Computed values

bond cleavage in gaseous GaFI2⁻ yielding GaFI⁻ and a neutral I atom
functional: ωB97M-V//ωB97X-D3(BJ)
remark: not checked against measurements
dissociation energy D_0: 1.67 eV